Calculated properties

According to r2SCAN, Sr$_2$AgPI$_2$ (space group P6$_3$/mmc) has a volume of 34.2 A^3/atom.
According to HSE06, RaB$_2$S$_4$ (space group C2/c) has a theoretical minimum direct band gap of 3.86 eV.
According to r2SCAN, Zn$_2$(NH$_2$)As (space group Cmcm) has a mass per unit volume of 4.44 g cm⁻³ and a cohesion energy of 2.78 eV/atom.
According to r2SCAN, ZrZnAl$_2$ (space group I4/mmm) has a magnetic moment per atom of 0.00 μ_B/atom.